DFT results

Within RPBE-D3(0) on r2SCAN+rVV10 geometries, one He atom on free-standing monolayer 1H-WSe2 with two Se vacancies, one in each face and as close as they can be (remark: r2SCAN+rVV10 missed its lab check on the few such cases measured; bonds of the sheet break open; partly strain, at r2SCAN+rVV10's lattice constant) is found to have an energy relative to the free gas (at the transition state for passing through) of 4.36 eV and a barrier to pass through the sheet from its physisorption well of 4.40 eV.